## IrRhRuW in Pmmm, No. 47
hybrid DFT (HSE06) results
average volume per atom: 14.0 Å³/atom

## NbCuRhAl in P4mm
DFT (PBEsol) results
average volume per atom: 14.0 Å³/atom

## Rb2ZrBr6 in Fm-3m
DFT (r2SCAN) results
average volume per atom: 34.7 Å³/atom

## Al2GeMgN4 in I-42m, No. 121, biaxially strained by +3% in the (100) plane
SevenNet-0 (machine-learned potential) results
average volume per atom: 11.6 Å³/atom

## AsGa2InP2 in I-4m2, No. 119, biaxially strained by +2.4% in the (001) plane
optB88-vdW results
average volume per atom: 24.1 Å³/atom

## BiSbZr2 in R3m, No. 160, -2.25% uniaxial strain parallel to [0001]
PET-MAD-S 1.6 (machine-learned potential) results
average volume per atom: 25.8 Å³/atom

## BaCuSn in P4/nmm
DFT (LDA) results
average volume per atom: 26.4 Å³/atom

## Pt5W in P-62m, No. 189, +3% uniaxial strain parallel to [1-100]
EAM (force field) results
average volume per atom: 15.8 Å³/atom